First-principles data

Bi2Sb2S3TeSe2 [Pm] by HSE06+D3(BJ) (remark: doubtful: it includes the strain energy of another functional's geometry) → ΔH_mix relative to Bi2Sb2S3Te3 (R3m) and Bi2Sb2S3Se3 (R3m) 4.149 meV atom⁻¹